Simulation summary

compound  space group  case  expt.  functional  remark  result
Hf2CSe  R3m  -  -  HSE03  -  calculated band gap Eg 0.0 eV
α-La2W2O9  -  -  formation enthalpy -3707 kJ/mol  r2SCAN+D3(BJ)  -  heat of formation -3.1 eV atom⁻¹
BeZn2Te3  P3m1  -  -  r²SCAN  -  cell volume per atom 27 A^3/atom
(010)-oriented monoclinic V6Mo2Mn surface  C2/m  4.3 Å thick  -  r²SCAN  -  calculated band gap Eg 0.0 eV
tetragonal InAl4N5  I-4  -  -  r²SCAN  -  a-axis lattice constant 7.082 angstrom; c-axis length 4.501 angstrom
hexagonal Ta5Nb2N7  P-6m2  -  -  GGA-PBEsol  -  Hill-averaged shear modulus GH 248.6 GPa; modulus of elasticity (Hill average) 604.8 GPa; elastic stiffness constant C11 653.3 GPa; elastic stiffness constant C12 217.2 GPa; elastic stiffness constant C13 156.0 GPa
rhombohedral Y2TeSe  R3m  Cl_Se defect, 1/7 substitution  -  GGA-PBEsol  -  DOS within ~0.4 eV of EF 0.431 states/eV per atom
trigonal HfNbSn2S8  P3m1  -  -  DFT-LDA  -  DOS within ~0.4 eV of EF 0.223 states/eV per atom
Sc5As3Se3  Pmm2  -  -  GGA-PBEsol  -  elastic Debye temperature θD 119.7 K
(100)-oriented tetragonal Rb5Cl4I surface  I4/mmm  9.6 Å thick  -  WC  -  electron affinity 0.9 eV
hexagonal Mo3VSe8  P-6m2  -  -  r2SCAN+rVV10  doubtful: the average over energy may be far from the value at the Fermi level itself, and can even change the other way  DOS within ~0.4 eV of EF 0.116 states/eV per atom; spin polarization near EF -19.70 %
tetragonal lead(II) titanate  P4mm  Sb_Ti defect, 1/8 substitution  -  r²SCAN  -  calculated electronic gap between occupied and empty levels 0.000 eV